According to r2SCAN molecular dynamics, one impact of a neutral 4 eV Xe atom on bare Pt(111) (incident at 45° from the normal, on a line that passes 0.70 Å from Pt at the top and 1.57 Å from Pt at the top, slab at 0 K) (remark: not checked against measurements; one trajectory, not a mean) has a kinetic energy of the reflected Xe of 2.32 eV, a share of its energy that the reflected Xe keeps of 58.0 %, an exit angle of the reflected Xe (from the normal) of 46 degrees and a scattering angle of the reflected Xe (from its incident direction) of 89 degrees.